DFT results

CH₂ on Cl/Ir(111) at an Cl precoverage of 7.8 atoms/nm², 1.03 nm² cell / rev-vdW-DF2 (remark: this method missed its lab check on clean surfaces; the layer rearranges into a higher form than its reference, and a lower one may exist; an adsorbed state may be short-lived; the search may have missed a lower arrangement of the layer) / E_ads − E_ads(clean surface), positive if weaker: 0.75 eV
α-alumina, substitutional lanthanum impurity at the aluminum site neighboring a substitutional zirconium impurity at the aluminum site, in its lowest form at each charge / r2SCAN meta-GGA (remark: the supercell may bias an open shell's anisotropy; not checked against measurements) / minimum principal component of the elastic dipole tensor for q = 0 (positive = expansive): 33.1 eV / second-largest principal component of the elastic dipole tensor for charge state 0 (positive if the defect expands the lattice): 58.7 eV / highest principal component of the elastic dipole tensor, P_max (charge state 0, positive for expansion of the host): 58.7 eV
β-Si3N4(0001) with 6.0 NH2 and 6.0 NH per nm², etch step (*N)2TiF2 + HCl(g) → (*N)TiClF2 + *NH (HCl breaking the Ti-N back bond; once the site has reacted with 1 HF; Ti in place of the reacting Si atom; the site also has a dative bond to *NH2), 1.50 nm² cell / HSE06-D3(BJ)//r²SCAN+rVV10 / calculated gap between the highest occupied and lowest unoccupied levels of the thin slab before reaction, including surface states: 3.66 eV / E_HOMO − E_vac of the slab before reaction: -5.26 eV / position of the slab's lowest empty level prior to reaction, with the vacuum level set to zero: -1.59 eV / calculated electronic gap of the thin product slab (surface states included, no gas-phase products present): 3.11 eV / highest occupied orbital energy ε_HOMO of the slab relative to E_vac (post-step, any volatile product removed): -5.75 eV / lowest unoccupied eigenvalue of the reacted slab, referenced to the vacuum level, with no gas-phase products present: -2.64 eV
wz-AlN:Ca,Si with 16.7% Ca and 16.7% Si as percentages of all cation sites, (0001) film at +2% biaxial strain, one quasi-random Al32Ca8Si8N48 cell, uniform polarization reversal through the layered hexagonal structure / r²SCAN+rVV10 (remark: this method missed its lab check; real films switch at far lower fields) / intrinsic switching field from the maximum slope of the energy path, forward: 34.0 MV/cm / intrinsic coercive field from max. dE/dP along the path, backward switching: 34.9 MV/cm
reaction Al(C2H5)2(acac)* → Al(C2H5)(acac)* + C2H5* on Al/Cu-terminated θ-CuAl2(101), acac: acetylacetonate / harmonic transition-state theory on RPBE//rev-vdW-DF2 (remark: the saddle has no imaginary mode on a rigid slab; the surface itself rearranges; the barrier may be too low, as DFT didn't follow the whole path; the barrier may be far too high, as the path may not begin at the reactant's lowest pose; the reactant is unbound in this method, so this means little) / log10(k_f/s⁻¹) at 200 °C: 0.6 / log10(k_f/s⁻¹) at 300 °C: 2.6 / log10(k_f/s⁻¹) at 400 °C: 4.0
atomistic model 3 of SiO₂ on the (001) surface of silicon, Si dangling bond (backed by three Si, a centre of the Pb family) with B in place of the Si (charge -1; spin moment 1 μB; 1.1 Å into the Si from the interface; nearest its centre are B at 0.0 Å, Si at 1.9 Å and Si at 2.0 Å) in a stack / PBEsol on HSE06 geometries (remark: atoms' shifts narrowly missed their lab check; one small model of the interface) / initial-state Si 2p XPS shift produced by the defect at a single atomic site 3.6 Å from its center: -0.27 eV / initial-state ΔBE(Si 2p) due to the defect (avg. of 2 atoms, 3.7 Å from defect center): -0.27 eV / initial-state Si 2p XPS shift produced by the defect at a single atomic site 3.9 Å from its center: -0.23 eV / initial-state Si 2p XPS shift produced by the defect at a single atomic site 4.0 Å from its center: -0.27 eV / initial-state O 1s core-level shift (CLS) in binding energy due to the defect for a single atom at 4.1 Å from its centre (lower in value of 2 inequivalent sites there): -0.31 eV / defect-induced initial-state O 1s binding-energy shift for one atom 4.1 Å from the defect center (higher-valued of 2 site types at that distance): -0.22 eV
the gas-phase protolysis SiH2I2 + H2O2 → SiHI2OOH + H2 / ωB97X-D3(BJ) / 298 K reaction entropy at 1 bar: -36.9 J/(mol K) / zero-point energy correction to the reaction enthalpy: -17.5 kJ/mol
amorphous Ga-Zn oxide (Ga:Zn = 1:1), O atom (bonded to 2 Ga and 1 Zn; to 2 Ga and 2 Zn without the defect; 3.32 Å from the defect) at interstitial H (charge -1; as H on metal; nearest metals Zn at 1.7 Å, Zn at 1.7 Å, Ga at 3.1 Å, Ga at 3.2 Å and Ga at 3.4 Å) / r2SCAN meta-GGA (remark: such values missed their lab check; a learned potential made the glass; usually not the lowest form at this charge) / ¹⁷O quadrupole coupling C_Q (eQV_zz/h): 3.51 MHz / electric field gradient asymmetry parameter: 0.56
[RuO₃(C₂H₅NO₂)(H₂O)]⁰(aq), trigonal bipyramidal, triplet, ligand bound by 1 amine N, protonated at carboxyl O; ligand, in any protonation state: glycinate / B3LYP-D4/C-PCM with 12 explicit outer waters / average bond distance between Ru and the amine N of the ligand: 2.095 angstrom / mean Ru=O distance: 1.746 angstrom / average ruthenium–water bond length: 2.116 angstrom / n_HB donated to outer-shell waters: 4 / H-bond count with outer waters (solute as acceptor): 6
pristine Mo(110), C atom (bonded to 3 H and N; one of 4 alike) of intact adsorbed W(NtBu)2(NMe2)2, coverage 0.65 per nm² / PBEsol ΔSCF on r²SCAN+rVV10 geometries (remark: its lab check passed, but had no case like this; partly dissociated, with a bond stretched by over 18%; at best metastable, as a reacted form is lower) / C 1s core-level binding energy relative to E_F (calibrated against one experimental peak): 285.21 eV
O/1T-HfS₂ monolayer (single adatom) / r²SCAN+rVV10 (remark: not checked against measurements; the adatom is metastable, as it's lower once it enters or rearranges the surface) / adsorption energy relative to the free atom (negative = bound): -3.718 eV
Zn₄SeS₃ (P-43m, #215), substitutional cadmium impurity at the zinc site, an ordered alloy / r²SCAN with HSE06 band edges (remark: a further charge may be stable) / only stable charge state q: 0.00 e
MgO (Fm-3m), Ga on Mg's site next to Sc on Mg's site, charge -1, spin 1/2, about C2v symmetry, nucleus: O with 5 Mg at 2.04 to 2.15 Å and 1 Ga at 2.19 Å, 4.54 Å from the atom with the most spin, mean of 2 alike / r²SCAN on HSE06 geometries (remark: in a test radical the isotropic part was over 25% off the all-electron value) / isotropic ¹⁷O HFCC: 12.5 MHz / ¹⁷O anisotropic HFCC A_aniso (A∥ = A_iso + 2A_aniso): 1.21 MHz
zinc blende ZnS (F-43m, #216), substitutional silver impurity at the zinc site neighboring a substitutional chlorine impurity at the sulfur site, charge 0, atom: Ag with 3 S at 2.44 Å and 1 Cl at 2.83 Å, part of the defect / PBEsol ΔSCF on r²SCAN geometries (remark: such values missed their lab check, which had only other elements) / Ag 3d binding energy minus that of silver substituting for zinc in charge state -1: 0.65 eV
the reaction Al(CH3CH(CH2)CH3)3Cl* → Al(CH3CH(CH2)CH3)3* + Cl* on Al-terminated RuAl(100) / optB88-vdW//rev-vdW-DF2 (remark: this method puts whole depositions too far uphill) / energy change of the surface reaction, each species adsorbed on its own: 0.00 eV
beta-gallium oxide (C2/m, #12), substitutional magnesium impurity at the gallium site neighboring a substitutional magnesium impurity at the gallium site, charge 0, spin 1, on the Ga site with 4 O at a mean 1.84 Å and the Ga site with 6 O at a mean 2.00 Å, about C1 symmetry, nucleus: Ga with 4 O at 1.82 to 1.88 Å, 1.88 Å from the atom with the most spin / DD-PBE0 on HSE06 geometries (remark: the isotropic part lacks core polarization) / ⁶⁹Ga isotropic hyperfine coupling: -38.2 MHz / axial hyperfine coupling constant b of ⁶⁹Ga (with A∥ = a + 2b): -0.57 MHz
α-Ga2O3 (R-3c) with Hf on 6.25% of the Ga sites (2.6×10²¹ cm⁻³), periodic array of neutral dopants, at the undoped r2SCAN lattice, no spin-orbit coupling / HSE06 on r²SCAN geometries (remark: not checked against measurements) / rms electron–defect scattering matrix element of the dopant multiplied by supercell volume Ω, for q = 0.86 Å⁻¹ at 1.91 eV from the conduction band edge: 21 eV Å³
diamond-cubic Ge (Fd-3m), As on Ge's site next to Sb on Ge's site, in its lowest form at each charge / DD-r²SCAN / relaxation volume in charge state 0: 14.4 Å3 / strain derivative of the formation energy in charge state 0 under tensile biaxial strain in the (001) plane: -87 meV/% / rate of change of the formation energy with uniaxial-stress tensile strain along [110], q = 0, lowest value over orientations: -64 meV/% / strain derivative of the defect formation energy for uniaxial stress along [110] (tensile strain positive), charge state 0, maximum over defect orientations: -21 meV/%
amorphous In-Ga-Zn-O (In:Ga:Zn = 1:4:1), O atom (bonded to 1 In and 2 Ga; to 2 In and 2 Ga without the defect; 3.24 Å from the defect) at interstitial H (charge +1; as a hydroxyl; nearest metals Ga at 2.3 Å, In at 2.8 Å, Ga at 3.0 Å, Zn at 3.1 Å and Ga at 3.2 Å) / r2SCAN meta-GGA (remark: not checked against measurements; a learned potential made the glass; includes a lasting rearrangement of the glass; without the cell's charged background, about 0.2 eV higher per unit of positive charge; with the core hole its sign may differ) / initial-state contribution to the O 1s binding energy shift from the average over O atoms in the defect-free film: 0.53 eV / initial-state O 1s core-level shift (CLS) from the same atom's binding energy in the pristine structure: -0.10 eV
elementary step Si₂Cl₆* → 2 SiCl₃* on a Mo₃Si(110) slab with Si termination and 3.0 CO/nm² precoverage, 1.35 nm² cell / harmonic transition-state theory on rev-vdW-DF2 (remark: this method missed its lab check on clean surfaces' barriers; any barrier to entering the layer is left out; DFT didn't follow the whole path; may be too fast, as any rise to the separated fragments isn't counted) / log10 γ (reaction probability per gas-phase collision with the surface, no blocking by the layer, 300 °C): -3.6
16-formula-unit rock-salt MgO cell with 2 Y on the Mg sublattice and 1 empty Mg site, lowest arrangement found, stress-free, space group C2, pseudocubic axes a ≤ b ≤ c, single domain at 0 K and fixed strain / DFT-LDA (remark: the same calculation in r2SCAN+rVV10 missed its lab check; r2SCAN+rVV10 misses the rise in permittivity seen in real (Be,Mg)O films) / lowest eigenvalue of ε(0): 11.5 / middle eigenvalue of the static dielectric tensor: 12.9 / largest principal component of the total (electronic + ionic) static dielectric tensor: 14.3
V_As+O near the interface of Al₂O₃ and As-terminated In₀.₅Ga₀.₅As(001), 1.1 Å into the In0.5Ga0.5As from interface 1, the upper As-terminated (001) face of In0.5Ga0.5As against Al2O3 / r2SCAN meta-GGA (remark: one site in one model; one charge is only metastable; the same calculation in HSE06 missed its lab check) / energy of the +1/0 transition level relative to the valence-band edge of In₀.₅Ga₀.₅As: 0.74 eV
monoclinic ZrO₂, space group P21/c, with Sc on 12.5% and W on 6.25% of cation sites, stress-free, one quasi-random Zr26Sc4W2O64 cell / DFT-LDA (remark: not checked against measurements) / calculated energy gap (counting any defect levels): 2.45 eV
unfunctionalized NiAl(110), ordered monolayer of the thiol C12H10S (R-SH → RS* + ½ H2, R = biphenyl-4-yl), 4.33 molecules per nm², 2 per cell / optB88-vdW on rev-vdW-DF2 geometries (remark: this kind of calculation missed its lab check; such changes were mostly too negative; noisy by about 0.05 eV) / work function difference (coated minus uncoated): -1.38 eV